{"formula": "SnHg₂ZnTe₄", "sg": "R3m", "xc": "rev-vdW-DF2", "remark": "doubtful: it includes the strain energy of another functional's geometry", "heat of formation [eV/atom]": -0.11}
{"formula": "In₃GaAlN₅", "sg": "R3m", "xc": "HSE06 hybrid DFT", "heat of formation [eV/atom]": -0.26}